## arsenopyrite-type FeAsTe, -1% axial strain in the [010] direction
HISS results
volume per atom: 17.5 Å³/atom

## NbLiO<sub>2</sub> (space group P6<sub>3</sub>/mmc), biaxially strained by +2% in the (10-10) plane, cell otherwise fixed
HISS results
theoretical direct gap E<sub>g</sub>,dir: 2.552 eV
E<sub>strain</sub>: 9.337 meV/atom
average in-plane normal stress (+ tensile, − compressive): 7.656 GPa

## Zr<sub>3</sub>As<sub>4</sub> (space group I-43d)
HSE06 hybrid DFT results
volume per atom: 19.2 Å³/atom

## Ni<sub>2</sub>Pt<sub>3</sub>Ru (space group P3m1)
optB88-vdW results
remark: doubtful: it includes the strain energy of another functional's geometry
formation energy: 0.08 eV per atom

## Cu<sub>2</sub>Cd<sub>2</sub>SiGe (space group P-6m2)
DFT (PBEsol) results
remark: without LO-TO splitting
highest phonon wavenumber at q = 0 (without LO–TO splitting): 289 cm⁻¹

## Mn<sub>2</sub>BaNAs (space group I4mm)
HSE06 hybrid DFT results
remark: doubtful: it relaxed to a cell whose proportions differ from the given one's by over 8%
magnetization M: 2.00 μ_B/atom

## ZnRuTi<sub>2</sub> (space group P4/mmm), ε = +2% along [001], all other strain components zero
PET-OMAD-S (machine-learned potential) results
wavenumber of the lowest-lying optical phonon at the Brillouin zone centre (negative if imaginary): 131.9 cm⁻¹

## Al<sub>2</sub>ZnHf (space group P4/mmm)
r2SCAN meta-GGA results
a: 4.042 Å
unit-cell parameter c: 4.002 Å
density: 7.565 g/cc
mean nearest-neighbor separation: 2.844 Å

## ZnNi<sub>2</sub>FeN (space group P4/mmm)
OFR2 results
magnetization M: 0.36 μ_B/atom

## Ti<sub>4</sub>C<sub>3</sub> (space group R3m)
PET-OMat-S (machine-learned potential) results
formation energy: -0.77 eV per atom

## Cu<sub>2</sub>W (space group P6/mmm)
MACE-MPA-0 (machine-learned potential) results
remark: without LO-TO splitting
highest phonon wavenumber at q = 0 (without LO–TO splitting): 274 cm⁻¹

## SnMg<sub>2</sub>GeN<sub>4</sub> (space group Pmn2<sub>1</sub>), -1% axial strain in the [100] direction
HSE06 hybrid DFT results
theoretical band gap E<sub>g</sub>: 2.80 eV

## SnTi<sub>2</sub>O<sub>6</sub> (space group Ima2)
DFT-LDA results
theoretical band gap E<sub>g</sub>: 3.37 eV

## Al5As3Sb2 (space group Imm2), +2% biaxial strain in the (001) plane
r2SCAN meta-GGA results
remark: without LO-TO splitting
highest phonon wavenumber at q = 0 (without LO–TO splitting): 348 cm⁻¹

## Y2PdAg (space group P4/mmm)
r2SCAN meta-GGA results
remark: without LO-TO splitting
highest phonon wavenumber at q = 0 (without LO–TO splitting): 173 cm⁻¹

## CsGaTe2 (space group C2/c)
DFT (PBEsol) results
theoretical band gap E<sub>g</sub>: 1.30 eV

## AlB<sub>3</sub>As<sub>4</sub> (space group R3m)
DFT (PBEsol) results
remark: without LO-TO splitting
highest phonon wavenumber at q = 0 (without LO–TO splitting): 674 cm⁻¹

## trigonal LiNaSe₂Zn (space group P3m1)
DD-RSH-CAM results
theoretical direct gap E<sub>g</sub>,dir: 2.770 eV

## BaRu2GeAs (space group I4mm)
DFT (PBEsol) results
volume per atom: 20.2 Å³/atom

## Nb<sub>3</sub>Ta<sub>2</sub>Ti (space group P4/mmm), -1.5% axial strain in the [110] direction
WC results
density of states N(E) averaged over approximately E<sub>F</sub> ± 0.2 eV: 1.677 states/eV per atom

## RbNaAuBi (space group Ama2)
HSE06 hybrid DFT results
remark: without LO-TO splitting
highest phonon wavenumber at q = 0 (without LO–TO splitting): 152 cm⁻¹

## Ba3Hf2O7 (space group I4/mmm), -0.75% biaxial strain in the (100) plane
DFT (PBEsol) results
wavenumber of the lowest-lying optical phonon at the Brillouin zone centre (negative if imaginary): 61.57 cm⁻¹
one-third of the trace of the high-frequency dielectric tensor: 4.579
orientationally averaged refractive index in the long-wavelength limit: 2.140

## Ag<sub>2</sub>H<sub>6</sub>N<sub>2</sub>IBr (space group Pm)
r2SCAN+D3(BJ) results
conduction-band effective mass: 0.38 mₑ

## SnZnSe<sub>3</sub> (space group R-3)
DFT-LDA results
remark: doubtful: the gap is so narrow that the bands may be inverted
conduction-band effective mass: 0.05 mₑ